DFT results

Formula; Space group; Functional; Remark; Result
orthorhombic Pd8Ga2Ge (palladium gallium germanide); Immm, #71; PET-OMAD-S (machine-learned potential); -; "shear modulus (VRH average) 46.69 GPa; aggregate Young's modulus Y (VRH) 127.9 GPa; ν_VRH 0.370; longitudinal sound velocity vl (polycrystalline) 4.553 km s⁻¹; S-wave velocity of the polycrystalline material 2.068 km s⁻¹; θD^el 283.3 K"
orthorhombic Mg-Hf-In compound MgHf2In3; Cmmm, #65; PET-OMAD-S (machine-learned potential); -; "shear modulus (VRH average) 45.64 GPa; aggregate Young's modulus Y (VRH) 115.9 GPa; ν_VRH 0.270; longitudinal sound velocity vl (polycrystalline) 3.882 km s⁻¹; S-wave velocity of the polycrystalline material 2.180 km s⁻¹; θD^el 262.1 K"
Pt2Pd7; P-62m; EAM (force field); -; "shear modulus (VRH average) 38.68 GPa; aggregate Young's modulus Y (VRH) 108.0 GPa; elastic modulus C11 235.3 GPa; elastic modulus C12 145.5 GPa; elastic modulus C13 127.6 GPa; elastic modulus C33 298.6 GPa"
La6Te3SeS2; C2/m; PET-MAD-S 1.6 (machine-learned potential); -; "shear modulus (VRH average) 31.40 GPa; aggregate Young's modulus Y (VRH) 81.36 GPa; ν_VRH 0.295; longitudinal sound velocity vl (polycrystalline) 4.160 km s⁻¹; S-wave velocity of the polycrystalline material 2.241 km s⁻¹; θD^el 239.5 K"
orthorhombic Ir-Rh-Co compound IrRh2Co5; C2221, #20; PET-OMat-S (machine-learned potential); -; "shear modulus (VRH average) 102.1 GPa; aggregate Young's modulus Y (VRH) 226.1 GPa; Γ-point frequency of the computational cell's topmost phonon branch 246.0 1/cm; Rh3Co5–Ir3Co5 mixing energy (I-4m2 endmembers as reference) 1.378 meV atom⁻¹; ν_VRH 0.108; longitudinal sound velocity vl (polycrystalline) 4.434 km s⁻¹"
tetragonal CdHg2Zn2Te5 (cadmium mercury zinc telluride); I-4m2, #119; PET-OMAD-S (machine-learned potential); -; "shear modulus (VRH average) 15.69 GPa; aggregate Young's modulus Y (VRH) 41.93 GPa; elastic modulus C11 66.55 GPa; elastic modulus C12 23.21 GPa; elastic modulus C13 37.30 GPa; elastic modulus C33 56.50 GPa"
monoclinic CsRb3Cu2As2 (cesium rubidium copper arsenide); Pm, #6; PET-OMat-S (machine-learned potential); -; "shear modulus (VRH average) 7.61 GPa; aggregate Young's modulus Y (VRH) 19.80 GPa; ν_VRH 0.301"
rhombohedral Mn-Fe-Co compound Mn3Fe2Co2; R3m, #160; MACE-MPA-0 (machine-learned potential); -; "shear modulus (VRH average) 85.47 GPa; aggregate Young's modulus Y (VRH) 212.8 GPa; elastic modulus C11 286.1 GPa; elastic modulus C12 79.78 GPa; elastic modulus C13 51.21 GPa; elastic modulus C33 312.9 GPa"
monoclinic Ge1 N8 Si3 Sn2; Cc, #9; MACE-MPA-0 (machine-learned potential); -; "shear modulus (VRH average) 66.91 GPa; aggregate Young's modulus Y (VRH) 175.6 GPa; Γ-point frequency of the computational cell's topmost phonon branch 851.7 1/cm; Ge3Si3N8–Sn3Si3N8 mixing energy (Cc endmembers as reference) -18.45 meV atom⁻¹; ν_VRH 0.312; calculated Vickers hardness (empirical relation) 10.10 GPa"
monoclinic AlIn3Br12 (aluminum indium bromide); C2, #5; PET-OMat-S+D3(BJ) (machine-learned potential); -; "shear modulus (VRH average) 7.84 GPa; aggregate Young's modulus Y (VRH) 19.96 GPa; Γ-point frequency of the computational cell's topmost phonon branch 295.1 1/cm; InBr3–AlBr3 mixing energy (C2/m endmembers as reference) 4.022 meV atom⁻¹; ν_VRH 0.273"
monoclinic Nb-V-Mo compound Nb8V2Mo; C2/m, #12; MACE-MPA-0 (machine-learned potential); -; "shear modulus (VRH average) 29.78 GPa; aggregate Young's modulus Y (VRH) 84.56 GPa; ν_VRH 0.420; longitudinal sound velocity vl (polycrystalline) 5.104 km s⁻¹; S-wave velocity of the polycrystalline material 1.897 km s⁻¹; θD^el 248.5 K"
hexagonal Co3 Ge2 Ru3 Si1; P-62m, #189; PET-OMat-S (machine-learned potential); -; "shear modulus (VRH average) 42.63 GPa; aggregate Young's modulus Y (VRH) 119.2 GPa; elastic modulus C11 258.1 GPa; elastic modulus C12 208.8 GPa; elastic modulus C13 162.2 GPa; elastic modulus C33 208.2 GPa"
In2GaAl2Sb5; I-4m2; PET-OMAD-S+D3(BJ) (machine-learned potential); -; "shear modulus (VRH average) 23.84 GPa; aggregate Young's modulus Y (VRH) 61.81 GPa; elastic modulus C11 87.58 GPa; elastic modulus C12 23.41 GPa; elastic modulus C13 40.71 GPa; elastic modulus C33 70.39 GPa"
tetragonal AgHg2AlTe4 (silver mercury aluminum telluride); I-42m, #121; PBEsol; -; "shear modulus (VRH average) 15.81 GPa; aggregate Young's modulus Y (VRH) 42.51 GPa; elastic modulus C11 59.20 GPa; elastic modulus C12 39.13 GPa; elastic modulus C13 39.41 GPa; elastic modulus C33 56.46 GPa"
monoclinic Cl4 O2 Pd3 Pt1; C2/m, #12; MACE-MPA-0 (machine-learned potential); -; "shear modulus (VRH average) 10.42 GPa; aggregate Young's modulus Y (VRH) 27.63 GPa; Γ-point frequency of the computational cell's topmost phonon branch 371.5 1/cm; Pd2OCl2–Pt2OCl2 mixing energy (I41/amd endmembers as reference) -0.916 meV atom⁻¹; ν_VRH 0.326; longitudinal sound velocity vl (polycrystalline) 2.792 km s⁻¹"
tetragonal Al1 O2 S1 Y1; P4mm, #99; MACE-MPA-0 (machine-learned potential); -; "shear modulus (VRH average) 71.01 GPa; aggregate Young's modulus Y (VRH) 179.1 GPa; elastic modulus C11 249.7 GPa; elastic modulus C12 102.5 GPa; elastic modulus C13 62.88 GPa; elastic modulus C33 190.2 GPa"
tetragonal Li4NpO5 (lithium neptunium oxide); I4/m, #87; PBEsol; -; "shear modulus (VRH average) 57.53 GPa; aggregate Young's modulus Y (VRH) 141.9 GPa; elastic modulus C11 146.2 GPa; elastic modulus C12 46.15 GPa; elastic modulus C13 55.56 GPa; elastic modulus C33 201.7 GPa"
rhombohedral In2Ga3Al2P7 (indium gallium aluminum phosphide); R3m, #160; PBEsol; -; "shear modulus (VRH average) 43.01 GPa; aggregate Young's modulus Y (VRH) 109.2 GPa; elastic modulus C11 142.7 GPa; elastic modulus C12 49.28 GPa"
tetragonal Co-Cu compound CoCu8; I4/mmm, #139; MACE-MPA-0 (machine-learned potential); -; "shear modulus (VRH average) 50.75 GPa; aggregate Young's modulus Y (VRH) 135.2 GPa; elastic modulus C11 221.3 GPa; elastic modulus C12 60.79 GPa; elastic modulus C13 119.6 GPa; elastic modulus C33 164.2 GPa"
tetragonal Ac1 O1 Sb1 Se2; P4/nmm, #129; SevenNet-l3i5+D3(BJ) (machine-learned potential); -; "shear modulus (VRH average) 18.38 GPa; aggregate Young's modulus Y (VRH) 50.53 GPa; elastic modulus C11 123.7 GPa; elastic modulus C12 66.93 GPa; elastic modulus C13 44.70 GPa; elastic modulus C33 74.68 GPa"
orthorhombic Hf-Zr-W-Ag compound HfZrW2Ag2; Imma, #74; PET-OMat-S (machine-learned potential); -; "shear modulus (VRH average) 54.43 GPa; aggregate Young's modulus Y (VRH) 145.4 GPa; Γ-point frequency of the computational cell's topmost phonon branch 207.7 1/cm; HfWAg–ZrWAg mixing energy (P4/nmm endmembers as reference) 3.436 meV atom⁻¹; ν_VRH 0.336; longitudinal sound velocity vl (polycrystalline) 4.134 km s⁻¹"
triclinic Al5 Ga3 N4 P4; P1, #1; PET-MAD-S 1.6 (machine-learned potential); -; "shear modulus (VRH average) 73.69 GPa; aggregate Young's modulus Y (VRH) 184.4 GPa; Γ-point frequency of the computational cell's topmost phonon branch 669.0 1/cm; Ga2NP–Al2NP mixing energy (Cm endmembers as reference) 37.58 meV atom⁻¹; ν_VRH 0.251; calculated Vickers hardness (empirical relation) 11.13 GPa"
TiTa4Mo5; P4/mmm; PET-OMAD-S (machine-learned potential); -; "shear modulus (VRH average) 41.96 GPa; aggregate Young's modulus Y (VRH) 117.7 GPa; elastic modulus C11 292.2 GPa; elastic modulus C12 157.5 GPa; elastic modulus C13 157.0 GPa; elastic modulus C33 289.3 GPa"
rhombohedral La-Sc compound La2Sc3; R-3m, #166; PET-OMat-S (machine-learned potential); -; "shear modulus (VRH average) 22.85 GPa; aggregate Young's modulus Y (VRH) 56.43 GPa; elastic modulus C11 75.86 GPa; elastic modulus C12 22.38 GPa; elastic modulus C13 14.16 GPa; elastic modulus C33 67.83 GPa"
monoclinic In8AlGaAs10 (indium aluminum gallium arsenide); Cm, #8; MACE-MPA-0+D3(BJ) (machine-learned potential); -; "shear modulus (VRH average) 22.34 GPa; aggregate Young's modulus Y (VRH) 59.64 GPa; Γ-point frequency of the computational cell's topmost phonon branch 347.0 1/cm; In4AlAs5–In4GaAs5 mixing energy (Imm2 endmembers as reference) 0.143 meV atom⁻¹; ν_VRH 0.335; calculated Vickers hardness (empirical relation) 3.373 GPa"
tetragonal Ti-W-Cr compound Ti2WCr3; P4/mmm, #123; MACE-MPA-0 (machine-learned potential); -; "shear modulus (VRH average) 56.36 GPa; aggregate Young's modulus Y (VRH) 154.1 GPa; elastic modulus C11 345.4 GPa; elastic modulus C12 128.8 GPa; elastic modulus C13 117.3 GPa; elastic modulus C33 318.7 GPa"
ScBi2SeS3Cl; Cm; PET-OMat-S (machine-learned potential); doubtful: it relaxed to a cell whose proportions differ from the given one's by over 8%; "shear modulus (VRH average) 18.17 GPa; aggregate Young's modulus Y (VRH) 45.29 GPa; Γ-point frequency of the computational cell's topmost phonon branch 293.7 1/cm; ν_VRH 0.246; longitudinal sound velocity vl (polycrystalline) 3.159 km s⁻¹; S-wave velocity of the polycrystalline material 1.833 km s⁻¹"
CsK2I3; I4/mmm; HSE06; -; "shear modulus (VRH average) 5.01 GPa; aggregate Young's modulus Y (VRH) 12.87 GPa; elastic modulus C11 16.11 GPa; elastic modulus C12 10.11 GPa; elastic modulus C13 3.39 GPa; elastic modulus C33 23.07 GPa"
Sc4Sb2PS; Cmmm; PET-MAD-S 1.6 (machine-learned potential); -; "shear modulus (VRH average) 50.19 GPa; aggregate Young's modulus Y (VRH) 123.5 GPa; Γ-point frequency of the computational cell's topmost phonon branch 284.6 1/cm; Sc4Sb3S–Sc4P3S mixing energy (Cmmm endmembers as reference) 71.92 meV atom⁻¹; ν_VRH 0.231; longitudinal sound velocity vl (polycrystalline) 5.609 km s⁻¹"
triclinic As1 Ba2 P3 Sb2; P1, #1; MACE-MPA-0 (machine-learned potential); -; "shear modulus (VRH average) 14.99 GPa; aggregate Young's modulus Y (VRH) 38.78 GPa; Γ-point frequency of the computational cell's topmost phonon branch 302.6 1/cm; BaSbAs2–BaSbP2 mixing energy (C2/m endmembers as reference) 7.680 meV atom⁻¹; ν_VRH 0.294; longitudinal sound velocity vl (polycrystalline) 3.232 km s⁻¹"
Fe2Ni5; C2/m; MACE-MPA-0 (machine-learned potential); -; "shear modulus (VRH average) 84.29 GPa; aggregate Young's modulus Y (VRH) 219.9 GPa; ν_VRH 0.304; longitudinal sound velocity vl (polycrystalline) 5.919 km s⁻¹; S-wave velocity of the polycrystalline material 3.139 km s⁻¹; θD^el 466.3 K"
Al3GaSb4; P-43m; LDA; -; "shear modulus (VRH average) 32.82 GPa; aggregate Young's modulus Y (VRH) 82.51 GPa; elastic modulus C11 87.57 GPa; elastic modulus C12 41.12 GPa; elastic modulus C44 41.38 GPa; ν_VRH 0.257"